DFT results

* rhombohedral Ca3NaO6Ru (R-3c), T = 300 K: r²SCAN cubic forces at classical thermal displacements percent of harmonic 16, four phonon percent of heat carrying phonons scattering 7, tunnelling percent of conductivity 11
* monoclinic GdO9Ta3 (C2/m), T = 300 K: r²SCAN cubic forces at classical thermal displacements percent of harmonic 12, four phonon percent of heat carrying phonons scattering 5, tunnelling percent of conductivity 16
* monoclinic Au2GaInO6 (C2/c), T = 300 K: r²SCAN cubic forces at classical thermal displacements percent of harmonic 13, four phonon percent of heat carrying phonons scattering 19, tunnelling percent of conductivity 14
* hexagonal Al12CaO19 (P63mc), T = 300 K: r²SCAN cubic forces at classical thermal displacements percent of harmonic 12, four phonon percent of heat carrying phonons scattering 10, tunnelling percent of conductivity 41
* Al11O15N (P1), at 600 K: r²SCAN cubic forces at classical thermal displacements percent of harmonic 17, four phonon percent of heat carrying phonons scattering 5, tunnelling percent of conductivity 12
* tetragonal BaFe2O6Sr2 (I4/mmm), T = 600 K: r2SCAN+U cubic forces at classical thermal displacements percent of harmonic 22, four phonon percent of heat carrying phonons scattering 17, tunnelling percent of conductivity 22
* LiYF4 (I41/a), at 300 K: r²SCAN cubic forces at classical thermal displacements percent of harmonic 18, four phonon percent of heat carrying phonons scattering 7, tunnelling percent of conductivity 9
* rhombohedral BaO8S2V (R-3), T = 300 K: r2SCAN+U cubic forces at classical thermal displacements percent of harmonic 13, four phonon percent of heat carrying phonons scattering 11, tunnelling percent of conductivity 8
* tetragonal AlCaGaSe4 (P4/nbm), T = 600 K: r2SCAN+rVV10 cubic forces at classical thermal displacements percent of harmonic 24, four phonon percent of heat carrying phonons scattering 17, tunnelling percent of conductivity 13
* monoclinic Ba2Cu2HfS5 (C2/m), T = 300 K: r²SCAN cubic forces at classical thermal displacements percent of harmonic 22, four phonon percent of heat carrying phonons scattering 15, tunnelling percent of conductivity 9
* tetragonal CeClO (P4/nmm), T = 300 K: r2SCAN+U cubic forces at classical thermal displacements percent of harmonic 13, four phonon percent of heat carrying phonons scattering 9, tunnelling percent of conductivity 3
* tetragonal P2S8Ti (P-4n2), T = 300 K: r2SCAN+rVV10 cubic forces at classical thermal displacements percent of harmonic 17, four phonon percent of heat carrying phonons scattering 10, tunnelling percent of conductivity 19